DFT results

Calculations on hexagonal Ru2Ir7C in P-6m2 with LDA yield a TDDFT reflectance at 58.4 nm of 30.8 %, a TDDFT reflectance at 30.4 nm of 2.34 %, a TD-DFT optical penetration depth δp at λ = 58.4 nm of 3.7 nm and a TD-DFT optical penetration depth δp at λ = 30.4 nm of 14.1 nm. With r²SCAN, we obtain for NbOsSi in Pnma a TDDFT reflectance at 58.4 nm of 31.4 %, a TDDFT reflectance at 30.4 nm of 2.48 %, a TD-DFT optical penetration depth δp at λ = 58.4 nm of 8.3 nm and a TD-DFT optical penetration depth δp at λ = 30.4 nm of 9.6 nm.